Calculated properties

Task: estimate the GGA-PBE result for Ti$_3$B$_2$Si (No. 194) ((0001) in-plane biaxial strain of +0.8%).
Answer: density of electronic states g(E) within roughly 0.4 eV on either side of the Fermi level 0.598 states/eV per atom, strain energy 0.824 meV atom⁻¹ and average in-plane stress (σ$_{xx}$ + σ$_{yy}$)/2 (tensile > 0) 1.791 GPa

Task: estimate the r2SCAN meta-GGA result for Ta$_2$NbPS$_{10}$ (No. 25).
Answer: density of electronic states g(E) within roughly 0.4 eV on either side of the Fermi level 0.387 states/eV per atom

Q: What does GGA-PBE give for Ag9InSnBi (Amm2) (+1.5% uniaxial strain along [100], other dimensions held)?
A: The density of electronic states g(E) within roughly 0.4 eV on either side of the Fermi level is 0.283 states/eV per atom.

Task: estimate the GGA-PBE result for Sr$_3$Ru$_2$O$_7$ (No. 139) ((100) plane strained biaxially by -2.25%, remaining dimensions unchanged).
Answer: density of electronic states g(E) within roughly 0.4 eV on either side of the Fermi level 0.412 states/eV per atom, spin polarization near E$_F$ -22.32 %, largest on-site spin moment 1.292 μ_B, strain energy 16.86 meV atom⁻¹ and average in-plane stress (σ$_{xx}$ + σ$_{yy}$)/2 (tensile > 0) -8.913 GPa

Q: What does r2SCAN+rVV10 give for SbTaC$_2$ (No. 156)?
A: The density of electronic states g(E) within roughly 0.4 eV on either side of the Fermi level is 0.210 states/eV per atom.

Task: estimate the revTPSS result for Ag11CuSn4 (Pmm2) (+2.4% biaxial strain in the (001) plane) (remark: doubtful: the k-mesh, or the interpolation on it, may be too coarse).
Answer: density of electronic states g(E) within roughly 0.4 eV on either side of the Fermi level 0.258 states/eV per atom

Q: What does optB88-vdW give for β-Sn?
A: The density of electronic states g(E) within roughly 0.4 eV on either side of the Fermi level is 0.546 states/eV per atom.

Q: What does GGA-PBEsol give for ordered Zr$_{0.125}$Ti$_{0.875}$Si (No. 38)?
A: The density of electronic states g(E) within roughly 0.4 eV on either side of the Fermi level is 0.589 states/eV per atom.

Task: estimate the optB88-vdW result for HfW3S4O4 (Cmmm) (-0.75% biaxial strain in the (001) plane).
Answer: density of electronic states g(E) within roughly 0.4 eV on either side of the Fermi level 0.412 states/eV per atom

Q: What does GGA-PBE give for WTi3Se5Te3 (P3m1) (at 2 GPa)?
A: The density of electronic states g(E) within roughly 0.4 eV on either side of the Fermi level is 0.531 states/eV per atom.

Q: What does GGA-PBE give for Pd$_2$Ge (No. 62)?
A: The density of electronic states g(E) within roughly 0.4 eV on either side of the Fermi level is 0.214 states/eV per atom.

Q: What does SCAN give for NbWSe$_4$ (No. 164)?
A: The density of electronic states g(E) within roughly 0.4 eV on either side of the Fermi level is 0.369 states/eV per atom.

Task: estimate the r2SCAN meta-GGA result for NbW$_3$S$_8$ (No. 44).
Answer: density of electronic states g(E) within roughly 0.4 eV on either side of the Fermi level 0.245 states/eV per atom

Q: What does r2SCAN meta-GGA give for Fe$_4$O$_3$F$_5$ (No. 38) (-2.25% [010] uniaxial strain) (remark: doubtful)?
A: The density of electronic states g(E) within roughly 0.4 eV on either side of the Fermi level is 0.300 states/eV per atom and the spin polarization near E$_F$ is 12.86 %.

Task: estimate the GGA-PBEsol result for ZrTa$_4$W$_3$C$_8$ (No. 160) ((0001) plane strained biaxially by -2.4%, remaining dimensions unchanged).
Answer: density of electronic states g(E) within roughly 0.4 eV on either side of the Fermi level 0.356 states/eV per atom and average in-plane stress (σ$_{xx}$ + σ$_{yy}$)/2 (tensile > 0) -20.90 GPa

Q: What does GGA-PBE give for YFe$_2$ (No. 194) ((0001) plane strained biaxially by +2.25%, remaining dimensions unchanged)?
A: The density of electronic states g(E) within roughly 0.4 eV on either side of the Fermi level is 1.035 states/eV per atom, the spin polarization near E$_F$ is -24.37 % and the largest on-site spin moment is 1.990 μ_B.
Measurements on unstrained YFe2 (MgCu2 type, Fd-3m) find an ordered moment of 1.77 μB (for Fe).